compound & method & remark & energy at the lower step edge relative to the terrace [eV] \\
\hline
single Pd adatom at a type-A step edge (square microfacet) of Pt(111) & r2SCAN+rVV10 & the slab's magnetism may be an artefact & -0.836 \\
isolated Ag atom adsorbed at the B-type ledge of Ti(0001) (triangular microfacet geometry) & r2SCAN+rVV10 & - & -0.358 \\
isolated osmium adatom at a B step on Os(0001) & PBEsol & - & -0.828 \\
a single Ru adatom at an A step (with a square microfacet), with Ni in every third site of its edge, of Ru(0001) & RPBE & functionals disagree on its spin; the added element's arrangement is assumed & -0.856 \\
single W adatom at a type-A step edge (square microfacet) of Hf(0001) & RPBE & the adatom is metastable, as it's lower once it enters or rearranges the surface; the slab's magnetism may be an artefact & -1.398 \\
a single In adatom at a close-packed step of Al(100) & r2SCAN+rVV10 & - & -0.215 \\
isolated Ni atom adsorbed at the B-type ledge of Pd(111) (triangular microfacet geometry) & RPBE & the slab's magnetism may be an artefact & -0.624 \\
single Sb adatom at a close-packed step of Au(100) & RPBE & - & 0.163 \\
single Ni adatom at a close-packed step of Ta(110) & r2SCAN+rVV10 & the program warned about an electronic state; the slab's magnetism may be an artefact & -0.526 \\
single Cr adatom at a close-packed step of Ag(100) & RPBE & - & -0.300 \\
single Cr adatom at a close-packed step of W(110) & RPBE & functionals disagree on its spin & -0.384 \\
a single Pt adatom at an A step (with a square microfacet) of Co(0001) & RPBE & - & -0.905 \\
single Sn adatom at a type-A step edge (square microfacet) of Cu(111) & r2SCAN+rVV10 & - & -0.908 \\
single Mn adatom at a close-packed step of V(110) & r2SCAN+rVV10 & the program warned about an electronic state; functionals disagree on its spin & -0.321 \\
single Ir adatom at a type-A step edge (square microfacet) of Re(0001) & RPBE & - & -1.095 \\
single Zn adatom at a type-A step edge (square microfacet) of Ir(111) & RPBE & - & -0.914 \\